According to MACE-MPA-0 (machine-learned potential), Cs₂FI [R3̄m] (at a pressure of 1.5 GPa) has a volume per atom of 37.6 A^3/atom.

At the HSE06 hybrid DFT level, GeSi₅N₈ [Pm] shows a theoretical electronic band gap of 5.75 eV.

According to MACE-MPA-0 (machine-learned potential), Sn₂GeSiO₈ [Pmmm] has a Hill shear modulus of 103.5 GPa, a Young's modulus (Voigt–Reuss–Hill average) of 264.7 GPa, a ν_VRH of 0.279, a longitudinal wave velocity of the polycrystalline aggregate of 7.527 km s⁻¹, an aggregate shear-wave velocity V_S of 4.165 km s⁻¹ and a Debye temperature Θ_D from the average sound velocity of 624.7 K.

According to DFT-LDA, VWCN [P3m1] (at the lattice parameters of NbWCN) has a N(E) within ~0.2 eV of E_F of 0.202 states/eV per atom and a mean carrier speed at the Fermi energy of 2.497 10⁵ m/s.

According to r2SCAN meta-GGA, HfTiN [Cmmm] has a N(E) within ~0.2 eV of E_F of 0.425 states/eV per atom.

According to LDA (VWN), LuGa2AlO6 [R3] has a theoretical electronic band gap of 3.12 eV.

At the r2SCAN meta-GGA level, In₂Ni₂Ga₂O₉ [Pbam] shows a largest on-site spin moment of 1.090 Bohr magnetons.

According to DFT-LDA, PdAuAg₆In₄ [Cm] has a formation energy per atom of -0.15 eV atom⁻¹.

According to DFT (PBE), Ba₂Au₃Sb₃O₈ [R32] (at a pressure of 2.5 GPa) has a lattice parameter a of 8.999 Å, a length of lattice vector c of 11.11 Å, a mass per unit volume of 8.689 g/cm³, a mean nearest-neighbour (NN) spacing of 2.278 Å, a maximum distance from Sb to its first-shell neighbors of 2.280 Å and a ΔV/V_0 of -2.542 %.

At the PET-OMat-S (machine-learned potential) level, Ta₃W₃Al₂C₄ [P3̄m1] shows a Hill shear modulus of 119.8 GPa, a Young's modulus (Voigt–Reuss–Hill average) of 304.8 GPa, an elastic constant C11 of 365.5 GPa, an elastic constant C12 of 124.7 GPa, an elastic constant C13 of 172.6 GPa and an elastic constant C33 of 337.9 GPa.

According to rev-vdW-DF2, WMo₃S₃Te₅ [Pm] (at a pressure of 2 GPa) has a lattice parameter a of 5.786 Å, a length of lattice vector b of 3.366 Å, a length of lattice vector c of 13.53 Å, a mass per unit volume of 7.603 g/cm³, a mean nearest-neighbour (NN) spacing of 2.535 Å and a shortest Te nearest-neighbour distance of 2.706 Å.

According to DFT (PBE), Hf₂ZrCN₂ [I4/mmm] has a lattice parameter a of 3.245 Å, a length of lattice vector c of 13.86 Å, a mass per unit volume of 11.11 g/cm³, a mean nearest-neighbour (NN) spacing of 2.281 Å, a shortest C nearest-neighbour distance of 2.266 Å and a maximum distance from C to its first-shell neighbors of 2.294 Å.

According to DFT (PBE), ScGa₂AlO₆ [P4/mmm] (at a pressure of 6 GPa) has a N(E) within ~0.2 eV of E_F of 0.588 states/eV per atom.

At the DFT (PBE) level, Cs₂SnGeCl₆ [P4/m] (remark: doubtful: it includes the strain energy of another functional's geometry) shows a formation energy per atom of -1.42 eV atom⁻¹.

At the DFT-LDA level, Au12Sn3Sb [Pmm2] (remark: doubtful: it includes the strain energy of another functional's geometry) shows a formation energy per atom of -0.03 eV atom⁻¹.

At the rev-vdW-DF2 level, VMoC [P3m1] shows a volume per atom of 11.7 A^3/atom.